{"formula": "amorphous HfO2 with 6.7 OH per nm²", "case": "reaction O-[C3H9Si]* + Hf(OiPr)4 → O-Hf(OiPr)3* + [C3H9Si]OiPr (Hf(OiPr)4 = tetraisopropoxohafnium) at a full inhibitor layer of (dimethylamino)trimethylsilane (bound by SiMe3(NMe2) + H* → SiC3H9* + C2H7N; 2.5 per nm²), less one molecule per cell,, 1.19 nm² cell, gas at 10 Pa", "xc": "transition-state theory on ωB97M-V//r²SCAN+rVV10", "remark": "not checked against measurements; an upper limit; one patch of a glass that a learned potential made; with estimated vibrations", "log10(r_net / s⁻¹) per site at 150 °C, competing reactions neglected": 4.1, "log10(r_net / s⁻¹) per site at 250 °C, competing reactions neglected": 4.1, "log10(r_net / s⁻¹) per site at 350 °C, competing reactions neglected": 4.0}